First-principles data

With r2SCAN+rVV10, we obtain for a single adsorbed molybdenum atom on (0001)-oriented ruthenium strained 3% in biaxial tension (remark: not checked against measurements) an activation energy for adatom hopping along the easiest direction of 0.546 eV.
With r2SCAN+rVV10, we obtain for an individual Ru adatom on Cu(100) in the presence of 0.25 ML of coadsorbed N (remark: not checked against measurements; the added element's arrangement is assumed) an activation energy for adatom hopping along the easiest direction of 0.895 eV.